formula; symmetry; case; theory; remark; result
sapphire (Al2O3); -; substitutional carbon on the oxygen site, charge +1, spin 1/2, about C1 symmetry, nucleus: Al with 5 O at 1.87 to 2.02 Å and 1 C at 1.94 Å, 1.94 Å from the atom with the most spin; DD-PBE0 on HSE06 geometries; this charge is never the stable one; "quadrupole coupling eQVzz/h of ²⁷Al -12.7 MHz; net spin on the atom (in its Voronoi cell) -0.001 electrons"
wurtzite AlN; P63mc; substitutional boron on the aluminum site, charge +1, spin 1/2, about Cs symmetry, nucleus: Al with 4 N at 1.87 to 1.90 Å, 1.9 Å from the atom with the most spin; hybrid DFT (HSE06); -; "quadrupole coupling eQVzz/h of ²⁷Al 5.46 MHz; field-gradient asymmetry η 0.10; net spin on the atom (in its Voronoi cell) 0.002 electrons; net s spin on the atom (in its PAW sphere) -0.003 electrons; net p spin on the atom (in its PAW sphere) -0.004 electrons; net d spin on the atom (in its PAW sphere) 0.004 electrons"